At the DFT (r2SCAN) level, the (501) W4Mo surface [I4/m, No. 87] shows a surface energy of 3.60 J/m².